Computed values

transition-state theory on RPBE//r²SCAN+rVV10 gives the ligand transfer F* + Hacac → acac* + HF, which hands acac to a top Ga atom (originally bonded to 3 N and 3 F) on GaN(0001), with three F for every four top Ga atoms (1.40 nm² cell) (remark: r2SCAN+rVV10 missed its lab check on barriers; a higher saddle may lie on the way; other bonds change too; the barrier may be largely the molecule's release from another site; the polar slab has an unscreened field; the products lie above the transition state) a lg(k/s⁻¹) at 150 °C, reactant already adsorbed of 6.9, a lg(k/s⁻¹) at 250 °C, reactant already adsorbed of 8.0 and a lg(k/s⁻¹) at 350 °C, reactant already adsorbed of 8.8.
ωB97M-V/SMD//B3LYP-D4 with no outer waters predicts that the aqueous conversion of [ScCl(H2O)5]²⁺ (octahedral, singlet) to [ScCl(H2O)7]²⁺ (square antiprismatic, singlet) (H₂O(l) used to balance the equation) (remark: not checked against measurements) has a standard Gibbs energy change at 25 °C of 19.2 kJ/mol.
RPBE predicts that a single Cr adatom on Ag(111) (remark: the same calculation in r2SCAN+rVV10 missed its lab check on barriers) has an activation energy for adatom hopping along the easiest direction of 0.035 eV.
DD-r²SCAN + one-dimensional multiphonon theory with HSE06 coupling predicts that gold replacing hafnium in ordered Hf0.5Zr0.5O2 in Pc (M_tot = 1 μ_B at q = 0, M_tot = 0 μ_B at q = -1) (remark: the host also self-traps holes; near or past the s-wave limit, so it only shows fast capture; depends on where the coupling is taken; such values missed their lab check badly, and real capture can be far faster) has a σp (direct multiphonon, 300 K, q = -1) of 7.7e-15 cm².
optB86b-vdW on r²SCAN geometries gives solute Na atoms in rhenium (Re) in P6_3/mmc (remark: the same calculation in r2SCAN missed its lab check on differences between solutes) an activation energy for vacancy-mediated diffusion at equilibrium, referenced to the most stable site of 4.51 eV.
DFT-HSE06 predicts that N on O's site with added H near the interface of amorphous Al2O3 on β-Ga2O3(-201) (1.1 Å into β-Ga2O3 from interface 1) (remark: one site in one model; the passivant doesn't stay bonded at the defect; its depth differs with its charge) has an integrated spin density in charge state +1 of 1 μB and a maximum on-site spin moment from Hirshfeld partitioning, on N, charge state +1 of 0.78 μB.
LAK on r²SCAN geometries predicts that a metal with a share of the trapped electrons at an O vacancy holding one H (charge -1; with two electrons trapped on metals) in amorphous multicomponent oxide with In, Ga and Zn cations in a mole ratio of 3:1:2 (remark: such values missed their lab check, which had only other elements; a learned potential made the glass; most sites may ionize in a larger cell; some sites aren't minima in HSE06; some sites include a lasting rearrangement of the glass; most sites are probably less stable than at charge +1) has a mean magnitude of the ¹¹⁵In quadrupolar coupling constant C_Q over 28 sites where that atom is In of 268 MHz, a ¹¹⁵In nuclear quadrupole coupling constant C_Q (absolute value, minimum over 28 indium sites) of 87 MHz, a ¹¹⁵In C_Q magnitude (max. of 28 In sites) of 431 MHz, a spread (1 s.d.) in the absolute value of the nuclear quadrupole coupling constant C_Q of ¹¹⁵In among 28 sites where the atom is indium of 89 MHz, an absolute value of C_Q(¹¹⁵In), averaged over the 10 sites with 3-fold oxygen coordination of 302 MHz and an absolute value of C_Q(¹¹⁵In), averaged over the 6 sites with 4-fold oxygen coordination of 259 MHz.
r²SCAN + Kubo-Greenwood on PBEsol geometries predicts that Mo30Si45C25 (amorphous) (prepared by melt quenching, static atoms) (remark: this method missed its lab check on glasses; the true value may be far higher, owing to localization; glasses richer in Si come out far too low; some light atoms bonded to each other; a learned potential made the glass) has a residual electrical resistivity ρ_res of 310 uOhm cm.
DFT-PBEsol predicts that the band of the Si-C stretch of CH3 bonded to Si (one mode per cell) at the reacting site after the step SiH3CH3(g) → SiH2CH3* + H* (at the two atoms of one dimer (bare Si and bare Si)) on clean (2 × 1) Si(001) surface (2.4 nm² surface cell) (remark: the product may have lower forms) has a bond length averaged over the stretching bonds of 1.874 Å.
DFT-r2SCAN predicts that a Zn atom (bonded to 4 O; 2.03 Å from the defect) at an O vacancy (charge +2; the missing O was bonded to 3 In and 1 Zn; nearest metals Zn at 2.0 Å, In at 2.4 Å, In at 2.5 Å, In at 2.6 Å and In at 3.3 Å) in amorphous In-Zn-O with In:Zn = 2:1 (remark: such values missed their lab check; a learned potential made the glass) has a C_Q(⁶⁷Zn) of -20.7 MHz and an EFG tensor asymmetry of 0.57.
r²SCAN+rVV10//rev-vdW-DF2 predicts that the loss of one Cl atom from adsorbed IrCl(CO)3 to the Ir(111) surface, leaving Ir(CO)3* and Cl*, at a silicon precoverage of 7.8 atoms per nm² (supercell area of 1.03 nm²) (remark: the same calculation in rev-vdW-DF2 missed its lab check on clean surfaces' barriers; the surface itself rearranges) has a transition-state energy referenced to the vapour-phase reactant of -3.20 eV and a transition-state energy relative to that on the clean surface, both referenced to the gas phase of 0.56 eV.
DFT-PBEsol predicts that 1L-NbOI2 (NbOI2-type) (+4% biaxial, metal displacements within the cell antiparallel, at the polar phase's lattice parameters) (remark: not checked against measurements) has a total energy minus that of the polar form of 11.51 meV per 8-atom cell.
DFT-r2SCAN predicts that copper replacing aluminum in sapphire (aluminum oxide) (M_tot = 1 μ_B at q = +1, M_tot = 2 μ_B at q = 0) (remark: from an extrapolated curve; such barriers missed their lab check, and real ones can be far lower) has a classical hole-capture energy barrier from the crossing of the configuration-coordinate curves, initial charge 0 of 0.10 eV and a ΔEb for h⁺ capture (Marcus), initial charge state 0 of 0.11 eV.
ωB97M-V/SMD//B3LYP-D4 gives the oxidation of the Si-Si bond in the silicon cluster model Si(SiH3)F2-SiH3 by H2O2 in aqueous solution (explicit solvation by 6 extra waters, 1 molar etchant, oxidation in more than one elementary step) (remark: this method missed its lab check; the change with temperature is unreliable) a Gibbs free energy barrier at 80 °C (largest rise from the reactants or any preceding minimum) of 75.3 kJ/mol and a log10(k_Eyring/s⁻¹) per bond at 80 °C with 1 mol/L etchant of 1.7.
DD-r²SCAN gives copper replacing silicon in zinc blende silicon carbide (M_tot = 2 μ_B at q = -1, M_tot = 1 μ_B at q = -2) (remark: the spin is unsure; such barriers missed their lab check, and real ones can be far lower) an Eb (Marcus), electron capture, q = -1 of 0.04 eV.
DFT-r2SCAN gives interstitial O in Ta5N6 in P63/mcm (another low site, O next to 4 Ta and 6 N, 1.79 Å from the nearest ideal Ta site) (remark: the real crystal is probably full of vacancies, unlike this ideal one) a lowest of the three local vibrational mode energies of O (host atoms fixed) of 67 meV, an intermediate ħω of the three localized O modes in a rigid host lattice of 106 meV and a highest vibrational mode energy ħω of O (host atoms fixed) of 106 meV.